First-principles data

Task: estimate the PBEsol on HSE06 geometries result for a Mg-for-In substitution adjacent to a Ga-for-In substitution (Mg_In–Ga_In) in cubic In₂O₃ (charge 0, spin 1/2, on the In site with 6 O at a mean 2.18 Å and the In site with 6 O at a mean 2.19 Å, about C1 symmetry, nucleus: In with 5 O at 2.11 to 2.20 Å, 2.57 Å from the atom with the most spin) (remark: a lower, rearranged state exists).
Answer: ¹¹⁵In nuclear quadrupole coupling constant -131 MHz and spin density integrated over the atom's Voronoi cell 0.000 electrons